Computed values

Bi3SbSTe5 (space group P1), neutral Te vacancy (site 5 of 5), 30-atom cell, from the pure elements | PBE+D3(BJ) | formation energy 1.46 eV